Simulation summary

CaSc₂MoO₆ in R3, no. 146 by r2SCAN → largest spin moment on one atom 1.266 μB
Y5PtZn4 in P4/mmm by PET-OMat-S (machine-learned potential) → volume 23 Å³/atom